{"formula": "tetragonal BaNbNiAs2", "sg": "I-4m2, no. 119", "xc": "MACE-MPA-0 (machine-learned potential)", "mean atomic volume [Å³/atom]": 22.4}
{"formula": "tetragonal LaTiZnGe2", "sg": "I-4m2, no. 119", "xc": "DFT-PBEsol", "density of states within about 0.2 eV of the Fermi energy [states/eV per atom]": 0.805, "spin polarisation of the electronic states near the Fermi level [%]": 4.08, "G_VRH [GPa]": 51.72, "VRH Young's modulus [GPa]": 130.5, "single-crystal elastic constant C11 [GPa]": 150.3, "single-crystal elastic constant C12 [GPa]": 69.72}
{"formula": "Ta3Ni2", "sg": "I4/mmm", "xc": "optB86b-vdW", "density of states within about 0.4 eV of the Fermi energy [states/eV per atom]": 0.795}
{"formula": "orthorhombic LiMgAlO3", "sg": "Imm2, no. 44", "xc": "DFT-HSE06", "theoretical smallest direct gap [eV]": 7.091}
{"formula": "hexagonal TaNi5", "sg": "P-62m, no. 189", "case": "uniaxial [0001] strain of -4.5%", "xc": "optB86b-vdW", "mean atomic volume [Å³/atom]": 11.4}
{"formula": "tetragonal Al3As2Sb", "sg": "I-4m2, no. 119", "case": "(110) in-plane biaxial strain of +2.25%", "xc": "DFT-PBEsol", "mean atomic volume [Å³/atom]": 25.4}
{"formula": "rhombohedral WCu5", "sg": "R32, no. 155", "case": "with the lattice vectors of WPt5", "xc": "vdW-DF-cx", "largest local spin magnetic moment μ_spin [μ_B]": 0.002}
{"formula": "trigonal SrCoO6Br", "sg": "P312, no. 149", "case": "uniaxial [0001] strain of -0.5%", "xc": "HSE06+BSE", "binding energy E_b of the lowest-energy direct exciton [eV]": 1.075, "lowest dipole-allowed exciton energy [eV]": 2.252}
{"formula": "V2Os", "sg": "P-3m1", "xc": "DFT-HSE06", "theoretical E_g [eV]": 0.00}
{"formula": "BeZn2Te3", "sg": "P3m1", "xc": "PET-MAD-S 1.6 (machine-learned potential)", "mean atomic volume [Å³/atom]": 26.6}
{"formula": "CdI2-type vanadium diiodide", "sg": "P-3m1, no. 164", "xc": "DD-r2SCANH", "magnetization M [μB per atom]": 1.00}
{"formula": "tetragonal Ti2W2GeSi", "sg": "P4mm, no. 99", "xc": "DFT-r2SCAN", "density of states within about 0.2 eV of the Fermi energy [states/eV per atom]": 0.640, "direction-averaged Drude plasma frequency [eV]": 4.200, "ab-plane unscreened plasma frequency [eV]": 4.720, "Drude plasma frequency for light polarized along c [eV]": 2.896, "bulk resistivity × MFP, directional mean [10⁻¹⁶ Ω m²]": 12.23, "ρ_0λ within the basal plane [10⁻¹⁶ Ω m²]": 10.25}
{"formula": "rhombohedral Ga3AlPAs3", "sg": "R3m, no. 160", "case": "at 6 GPa", "xc": "GFN1-xTB (tight binding)", "lowest Γ-point phonon frequency excluding acoustic modes (imaginary reported as negative) [cm⁻¹]": 31.52}
{"formula": "tetragonal CaYS2", "sg": "P4/mmm, no. 123", "xc": "DFT-PBEsol", "Debye temperature Θ_D from the average sound velocity [K]": 449.4}
{"formula": "orthorhombic LaCo4Al", "sg": "Cmmm, no. 65", "xc": "DFT-PBEsol", "density of states within about 0.4 eV of the Fermi energy [states/eV per atom]": 1.289, "spin polarisation of the electronic states near the Fermi level [%]": -56.55, "largest local spin magnetic moment μ_spin [μ_B]": 1.107}
{"formula": "monoclinic AuAsO4", "sg": "C2/c, no. 15", "case": "with the lattice vectors of AuPO4", "xc": "rVV10", "remark": "doubtful: it relaxed to a cell whose proportions differ from the given one's by over 8%", "theoretical E_g [eV]": 1.88}
{"formula": "monoclinic YAlSi2O7", "sg": "C2, no. 5", "xc": "DFT-r2SCAN", "mean atomic volume [Å³/atom]": 10.9}
{"formula": "rhombohedral AgTlSe2", "sg": "R-3m, no. 166", "xc": "PET-MAD-S 1.6 (machine-learned potential)", "lowest Γ-point phonon frequency excluding acoustic modes (imaginary reported as negative) [cm⁻¹]": 47.52}
{"formula": "hexagonal Pd2InAl", "sg": "P6_3/mmc, no. 194", "xc": "MACE-MPA-0 (machine-learned potential)", "remark": "without LO-TO splitting", "highest phonon wavenumber at q = 0 (without LO–TO splitting) [cm⁻¹]": 258}
{"formula": "tetragonal Cd3SnSe4", "sg": "I-42m, no. 121", "case": "uniaxial [100] strain of +1%", "xc": "DFT (LDA)", "theoretical E_g [eV]": 1.01}
{"formula": "monoclinic Ta4Ge3P", "sg": "C2, no. 5", "xc": "DFT-PBEsol", "mean atomic volume [Å³/atom]": 16.9}
{"formula": "tetragonal magnesium acetylide", "sg": "P4_2/mnm, no. 136", "xc": "rVV10", "theoretical E_g [eV]": 2.65}
{"formula": "tetragonal indium phosphate", "sg": "I-4, no. 82", "xc": "DFT-PBEsol", "G_VRH [GPa]": 8.71, "VRH Young's modulus [GPa]": 22.36, "single-crystal elastic constant C11 [GPa]": 34.92, "single-crystal elastic constant C12 [GPa]": 0.46, "single-crystal elastic constant C13 [GPa]": 15.20}
{"formula": "elpasolite cesium silver bismuth chloride", "case": "(001) in-plane biaxial strain of -1.6%", "xc": "DFT-PBEsol", "lowest Γ-point phonon frequency excluding acoustic modes (imaginary reported as negative) [cm⁻¹]": -33.43, "⟨ε_∞⟩": 4.543, "mean long-wavelength refractive index": 2.131, "birefringence (n_e − n_o)": -0.054}
{"formula": "rhombohedral CaMnSi2O6", "sg": "R-3, no. 148", "xc": "DFT (LDA)", "magnetization M [μB per atom]": 0.50}
{"formula": "tetragonal Si3Ni2", "sg": "I4/mmm, no. 139", "xc": "DFT-PBEsol", "enthalpy of formation [eV atom⁻¹]": -0.25}
{"formula": "Ag5Ge", "sg": "C2/m", "xc": "DFT-PBEsol", "density of states within about 0.2 eV of the Fermi energy [states/eV per atom]": 0.301}
{"formula": "K2Cd2SSe2", "sg": "C2/m", "xc": "optB88-vdW", "conduction-band effective mass [m0]": 0.20}
{"formula": "Li4OBr2", "sg": "I4/mmm", "case": "+1.5% uniaxial strain along [110]", "xc": "DFT-PBEsol", "remark": "without LO-TO splitting", "highest phonon wavenumber at q = 0 (without LO–TO splitting) [cm⁻¹]": 518}
{"formula": "Na4H2O2BrCl", "sg": "Pm", "case": "-2% uniaxial strain along [010]", "xc": "PET-OMat-S (machine-learned potential)", "ΔE vs. the undeformed cell [meV atom⁻¹]": 1.235, "uniaxial stress (tension positive) [GPa]": -1.192}
{"formula": "triclinic Mo2O2IBr3", "sg": "P1, no. 1", "xc": "DFT-HSE06", "remark": "doubtful", "magnetization M [μB per atom]": 0.35}
{"formula": "trigonal TiSnTaS6", "sg": "P3m1, no. 156", "xc": "rVV10+SOC", "density of states within about 0.2 eV of the Fermi energy [states/eV per atom]": 0.347}